Ag2ZnSnS4 (I-42m), +0.5% biaxial strain in the (001) plane | DFT-PBEsol | strain energy per atom: 0.194 meV/atom | average in-plane normal stress (+ tensile, − compressive): 0.278 GPa
Mg3Cu2In (P4/mmm), +0.75% biaxial strain in the (001) plane | DFT-PBEsol (remark: doubtful: the k-mesh, or the interpolation on it, may be too coarse) | strain energy per atom: 1.059 meV/atom | average in-plane normal stress (+ tensile, − compressive): 0.603 GPa